First-principles data

Compound & Space group & System & Method & Remark & Result \\
\hline
Sn1 Zr5 & Cmmm & - & DFT-PBEsol & doubtful: the average over energy may be far from the value at the Fermi level itself, and can even change the other way & DOS within ~0.2 eV of EF 1.093 states/eV per atom \\
Gd2 In1 & P6_3/mmc & - & DFT-r2SCAN & - & E_form -0.5 eV per atom \\
Ga2 In2 N3 Sb1 & R3m & - & PET-OMat-S (machine-learned potential) & without LO-TO splitting & maximum zone-center phonon frequency (no LO-TO splitting) 593 cm^-1 \\
La1 O3 Y1 & P-3m1 & pressurized to 7.5 GPa & DFT-PBEsol & - & lowest optical-branch frequency at the BZ center (negative for an imaginary mode) 84.95 cm^-1; isotropic average of the lattice thermal conductivity tensor at 300 K 6.422 W m-1 K-1; lattice thermal conductivity perpendicular to the c axis at 300 K 6.256 W m-1 K-1; c-axis phonon thermal conductivity κph at T = 300 K 6.755 W m-1 K-1; mean phonon thermal conductivity κph at 300 K, excluding phonon-isotope scattering 6.424 W m-1 K-1 \\
Al2 As2 B1 P1 & P3m1 & - & DFT-r2SCAN & - & lattice parameter a 3.758 Å; c-axis lattice parameter 9.383 Å; calculated density 3.553 g/cc; mean nearest-neighbour distance 2.252 Å; minimum first-shell coordination distance d_min of Al 2.363 Å; distance from Al to its farthest first-shell neighbor 2.427 Å \\
Al2 Cu1 Ni1 Ru1 & I4mm & +2.4% uniaxial deformation along [110] & DFT-PBEsol & - & calculated energy band gap 0.0 eV \\
NaZnCl3 & Cmc21 & - & HSE06+D3(BJ) & - & E_form -1.6 eV per atom \\
HgMoO4 & C2/c & -1.2% biaxial strain in the (100) plane & DFT-r2SCAN & - & static k value 12 \\